DFT results

formula, symmetry, method, bulk modulus B0 [GPa]
LaHgCd, "P6/mmm, no. 191", r²SCAN, 52